Calculated properties

CdSTe (Te fraction 0.1875)/gallium antimonide grown on GaSb(110)
functional: HSE06 + SOC
remark: this method failed a lab check: barrier for electrons
CBO (GaSb relative to CdS0.8125Te0.1875): 0.634 eV

Pd(111) on Al2O3(0001) (corundum structure)
functional: r2SCAN+rVV10 with HSE06 band edges
n-type barrier height: 5.84 eV

orthorhombic titanium monosilicide (001)/rhombohedral KDyS2(10-14) interface
functional: r2SCAN+rVV10
remark: this method failed a lab check: work of separation
interfacial work of separation: 0.801 J m⁻²

tetragonal KAgO(101)/hexagonal molybdenum disulfide (0001) interface
functional: r2SCAN+rVV10
interfacial work of separation: 0.259 J m⁻²
shortest film–substrate distance: 3.00 Å
interfacial dipole energy: -1.63 eV